Computed values

We ran DFT-PBEsol on CuH3NBr (No. 4) and found that its density is 3.572 g cm⁻³, its average nearest-neighbor distance is 1.408 Å, its a-axis length is 3.903 Å, its lattice parameter b is 5.614 Å, its c-axis lattice parameter is 6.880 Å and its β (conventional cell) is 98.18 °.

When ordered Ba2HgAs0.5P1.5 (No. 1) (ordered P1 structure with 44% unlike-atom pairs) is calculated with DFT-HSE06, the density is 5.975 g cm⁻³, the average nearest-neighbor distance is 2.886 Å, the a-axis length is 9.010 Å, the lattice parameter b is 8.928 Å and the c-axis lattice parameter is 9.168 Å.

We ran DFT-PBEsol on Cr4Ga (I4/m) (remark: doubtful) and found that its density is 7.776 g cm⁻³.

When BaCaCdP2 (No. 36) is calculated with DFT-r2SCAN, the density is 4.378 g cm⁻³, the average nearest-neighbor distance is 2.815 Å, the a-axis length is 4.345 Å, the lattice parameter b is 17.45 Å, the c-axis lattice parameter is 7.040 Å and the average of the 4 shortest interatomic distances from the Cd site is 2.676 Å.

We ran DFT-r2SCAN on MnFe5Ni2 (No. 131) and found that its density is 7.906 g cm⁻³, its average nearest-neighbor distance is 2.471 Å, its a-axis length is 5.806 Å and its c-axis lattice parameter is 5.627 Å.

We ran DFT-PBEsol on Ni3Zn2PtCu9 (No. 8) and found that its density is 10.22 g cm⁻³, its average nearest-neighbor distance is 2.497 Å, its a-axis length is 4.404 Å, its lattice parameter b is 7.646 Å, its c-axis lattice parameter is 10.45 Å and its β (conventional cell) is 97.58 °.

We ran DFT-r2SCAN on TiCo6Ge5 (No. 65) and found that its density is 8.673 g cm⁻³, its average nearest-neighbor distance is 2.486 Å, its a-axis length is 4.079 Å, its lattice parameter b is 12.46 Å, its c-axis lattice parameter is 5.762 Å and its average of the 8 shortest interatomic distances from the Ge site is 2.509 Å.

We ran DFT-PBEsol on MnCo3 (No. 123) and found that its density is 8.815 g cm⁻³ and its average nearest-neighbor distance is 2.413 Å.

When Ag6InSn2 (No. 12) is calculated with DFT-PBEsol, the density is 9.253 g cm⁻³, the average nearest-neighbor distance is 2.787 Å, the a-axis length is 8.896 Å, the lattice parameter b is 4.670 Å, the β (conventional cell) is 110.0 ° and the average distance from the Ag site to its first coordination shell is 2.916 Å.

When Zn2Bi2O7 (No. 12) is calculated with DFT-r2SCAN, the density is 6.845 g cm⁻³, the average nearest-neighbor distance is 1.995 Å, the a-axis length is 7.024 Å, the lattice parameter b is 8.724 Å, the c-axis lattice parameter is 5.393 Å and the β (conventional cell) is 104.1 °.

We ran DFT-r2SCAN on Cr6IrRh (Pm-3) (-1% biaxial strain in the (001) plane) and found that its density is 10.51 g cm⁻³, its average nearest-neighbor distance is 2.336 Å, its shortest bond length from Ir to its first coordination sphere is 2.552 Å, its maximum first-shell Ir–neighbour separation r_max is 2.578 Å and its lattice strain perpendicular to the (001) planes is 0.840 %.

We ran DFT-r2SCAN on Ca2SiSe4 (No. 65) and found that its density is 3.695 g cm⁻³, its average nearest-neighbor distance is 2.639 Å, its a-axis length is 8.575 Å, its lattice parameter b is 11.59 Å, its c-axis lattice parameter is 3.834 Å and its average of the 6 shortest interatomic distances from the Si site is 2.551 Å.

When Na2AlVO4 (No. 10) is calculated with DFT-r2SCAN (remark: not the ground state), the density is 3.945 g cm⁻³, the average nearest-neighbor distance is 2.053 Å, the a-axis length is 5.146 Å, the lattice parameter b is 2.905 Å, the c-axis lattice parameter is 5.553 Å and the β (conventional cell) is 107.7 °.

We ran DFT-HSE06 on ordered TiAuAl0.5In0.5 (No. 115) and found that its density is 8.954 g cm⁻³, its average nearest-neighbor distance is 2.652 Å, its a-axis length is 4.356 Å, its c-axis lattice parameter is 6.173 Å and its average of the 10 shortest interatomic distances from the In site is 2.939 Å.

When Ni5CdAs (P4/mmm) is calculated with DFT-r2SCAN, the density is 8.909 g cm⁻³, the average nearest-neighbor distance is 2.402 Å, the a-axis length is 3.709 Å, the c-axis lattice parameter is 6.515 Å and the average of the 12 shortest interatomic distances from the Cd site is 2.632 Å.

We ran DFT-r2SCAN on HfNbCSi (No. 160) and found that its density is 8.742 g cm⁻³, its average nearest-neighbor distance is 2.350 Å, its a-axis length is 3.231 Å, its c-axis lattice parameter is 19.64 Å and its average of the 3 shortest interatomic distances from the Nb site is 2.223 Å.

When CsNa2Bi (No. 225) is calculated with DFT-PBEsol, the density is 4.805 g cm⁻³, the average nearest-neighbor distance is 3.518 Å, the a-axis length is 8.124 Å and the average of the 8 shortest interatomic distances from the Bi site is 3.518 Å.

When Pd3Au2Sn3 (No. 166) is calculated with DFT-PBEsol, the density is 12.19 g cm⁻³, the average nearest-neighbor distance is 2.810 Å, the a-axis length is 6.248 Å, the c-axis lattice parameter is 12.93 Å and the average of the 6 shortest interatomic distances from the Au site is 2.810 Å.

We ran DFT-PBEsol on Hg3WN4 (No. 121) and found that its density is 11.03 g cm⁻³, its average nearest-neighbor distance is 2.035 Å, its a-axis length is 5.055 Å, its c-axis lattice parameter is 9.920 Å and its average of the 4 shortest interatomic distances from the Hg site is 2.290 Å.

We ran DFT-PBEsol on MnGe2 (No. 12) and found that its density is 7.890 g cm⁻³, its average nearest-neighbor distance is 2.429 Å, its a-axis length is 8.742 Å, its lattice parameter b is 3.058 Å, its c-axis lattice parameter is 7.146 Å and its β (conventional cell) is 118.1 °.

When Ru3Pt2PdNi6 (No. 25) is calculated with DFT-PBEsol, the density is 12.94 g cm⁻³, the average nearest-neighbor distance is 2.543 Å, the a-axis length is 3.689 Å, the lattice parameter b is 3.720 Å, the c-axis lattice parameter is 10.77 Å and the average of the 12 shortest interatomic distances from the Ru site is 2.593 Å.

When Zr4FeAl2O (No. 164) is calculated with DFT-PBEsol, the density is 5.982 g cm⁻³, the average nearest-neighbor distance is 2.536 Å, the a-axis length is 3.188 Å, the c-axis lattice parameter is 15.48 Å and the average of the 3 shortest interatomic distances from the Zr site is 2.407 Å.

When AgAlS2 (Ama2) is calculated with DFT-PBEsol, the density is 3.963 g cm⁻³, the average nearest-neighbor distance is 2.291 Å, the a-axis length is 7.857 Å, the lattice parameter b is 7.946 Å and the c-axis lattice parameter is 10.68 Å. When AgAlS2 (chalcopyrite, I-42d) is measured, the density is 3.94 g/cm³.

When Al7As3P4 (No. 160) is calculated with DFT-r2SCAN, the density is 2.969 g cm⁻³, the average nearest-neighbor distance is 2.393 Å, the a-axis length is 3.931 Å, the c-axis lattice parameter is 67.41 Å and the average of the 4 shortest interatomic distances from the P site is 2.388 Å.